## Na₂TiN₂ (sodium titanium nitride) (space group Ibam)
the learned potential PET-MAD results
energy above the crystal of the most stable alternative structure found, with both relaxed and evaluated by a machine-learned potential: -30 meV atom⁻¹